Computed values

At the GW (G0W0@PBEsol) level, ScGaAlInO6 [R3] shows a calculated band gap of 5.1 eV. According to LDA, GaAlBAs$_3$ [No. 186] has a density of states within about 0.4 eV of the Fermi level of 0.377 states/eV per atom. At the PBE level, Ga4Al3P7 [R3m] (R3m order with 14% unlike pairs) shows a density of 3.280 g/cm³, a mean distance to the nearest neighbour of 2.383 Å, a lattice constant a of 3.893 Å and a lattice constant c of 66.73 Å. At the LDA level, L10 PtZn [P4/mmm] (+2% biaxial strain in the (001) plane) shows a lowest optical phonon at the zone centre (negative if imaginary) of 170.6 cm⁻¹. At the PBEsol level, the Hf-Zn compound HfZn [No. 221] shows a volume of 17 Å³ per atom. At the PET-MAD-S 1.6 (machine-learned potential) level, the yttrium scandium aluminum nitride YSc$_4$AlN$_6$ [No. 6] (sheared by +2.4% between the [001] and [010] axes) shows an energy relative to the unstrained cell of 2.796 meV/atom and a shear stress of 3.305 GPa. At the PBEsol level, alpha-cristobalite SiO2 [P41212] (+2% uniaxial strain along [001], other dimensions held) shows a mean distance to the nearest neighbour of 1.619 Å, a shortest distance from O to its first shell of neighbours of 1.619 Å and a longest distance from O to its first shell of neighbours of 1.620 Å. At the PBEsol level, Rb$_3$Ge$_3$Br$_2$ClI$_6$ [No. 8] shows a hole mass (harmonic mean over directions) of 0.072 m_e. At the HSE06 level, a two-dimensional (2D) nanosheet of bismuth chloride BiCl$_3$ (uniaxial ΔL/L$_0$ = -0.8% along the in-plane direction orthogonal to a shortest lattice vector) shows an electron affinity of 4.2 eV. At the r2SCAN level, BeSO$_4$ [No. 216] shows a formation energy of -1.9 eV per atom. As measured, BeSO4 (α, I-4) has a formation enthalpy of -288.05 kcal/mol, or -2.0818 eV/atom (298 K). According to LDA, CaSi6 [Cmcm] has a volume of 18 Å³ per atom. At the rSCAN level, Cu2InAlO4 [P-3m1] shows a volume of 12 Å³ per atom.